Simulation summary

Cs₂ScGaTe₄ (cesium scandium gallium telluride) [C2, monoclinic] was studied in GGA-PBEsol, where its mean electron effective mass equals 0.57 electron masses.
Within optB86b-vdW, Ga₅PAs₃Sb [Imm2, orthorhombic] (remark: doubtful: the gap is so narrow that the bands may be inverted) is found to have a mean electron effective mass of 0.02 electron masses.